First-principles data

Crystal, Space group, Theory, Remark, Enthalpy of formation [eV/atom]
CsNa2Au3, P4/mmm, r2SCAN meta-GGA, -, -0.28
Se4 Sn2 Ta1 Te2, P3m1, DFT-LDA, doubtful: it includes the strain energy of another functional's geometry, -0.32
CsK2I3, P-3m1, TM, -, -1.71
Hg4 Mg2 Se5 Te1, P3m1, DFT-LDA, doubtful: it includes the strain energy of another functional's geometry, -0.49
Ag2 Mg1 S4 Si1, I4̄, r2SCAN meta-GGA, -, -0.81
Al6 Rh1 Ru5, P4/mmm, MS0, doubtful: it includes the strain energy of another functional's geometry, -0.85
NbTeSe4, C2/c, r2SCAN+D3(BJ), -, -0.41
Li2CdIn, F-43m, BEEF-vdW, -, -0.25
Al3 Nb1 V2, C2/m, optB88-vdW, -, -0.25
Al3Au2Zn, P4/mmm, r2SCAN meta-GGA, -, -0.16
Mo1 Pt5, P6̄2m, DFT-LDA, -, -0.19
Ag1 Hg1 Mg2 Zn2, C2/m, HSE06 hybrid DFT, -, -0.13
Hf4 Mo1 Pd1, P4/mmm, DFT (PBEsol), -, -0.24
Al1 In3 S2 Se4, Cm, LAK, doubtful: it includes the strain energy of another functional's geometry, -0.79
C2 La1 Pt1, Amm2, HSE06 hybrid DFT, doubtful: it includes the strain energy of another functional's geometry, -0.38
KNaLiAsS4, I-4, r2SCAN+rVV10, -, -1.05